Calculated properties

According to rev-vdW-DF2//r2SCAN+rVV10, the reaction O-H* + Ti(OEt)4 → O-Ti(OEt)3* + EtOH (first ligand exchange) on hydroxylated anatase TiO2(001), with 4.7 terminal OH per nm² (1.28 nm² cell) (remark: not checked against measurements; other bonds change too; the path is probably at a poor site) has an energy of the separated products relative to the separated reactants of -0.78 eV and a desorption energy of the gaseous product of 0.50 eV.
According to r2SCAN+rVV10//rev-vdW-DF2, the reaction iPr-dad* → CH3CH(CH3)NCHCNCH(CH3)CH3* + H* on Co/Si-terminated CoSi2(110) (iPr-dad: 1,4-diisopropyl-1,4-diazabutadiene) (remark: not checked against measurements) has a ΔEr (each adsorbed species calculated separately) of -0.25 eV.
According to RPBE//rev-vdW-DF2, the reaction AlH(CH3)2* → Al(CH3)2* + H* on Al-terminated γ-TiAl(110) precovered with 8.8 Cl per nm² (simulation cell of 1.37 nm² in the surface plane) (remark: this method puts whole depositions too far uphill; the surface itself rearranges; the layer rearranges into a lower form than its reference; it may split as it lands; an adsorbed state may be short-lived; the layer has a lower arrangement that the search missed; the search may have missed a lower arrangement of the layer; may include a further rebuilding of the surface; the layer is metastable) has a ΔEr (each adsorbed species calculated separately) of -0.10 eV.
At the optB88-vdW//rev-vdW-DF2 level, the surface reaction Ir(C2H4)(ads) → Ir(ads) + C2H4(ads) on Ir(111) (N precoverage 5.8 nm⁻²) (simulation cell of 1.03 nm² in the surface plane) (remark: this method puts whole depositions too far uphill) shows a ΔEr (each adsorbed species calculated separately) of 0.55 eV.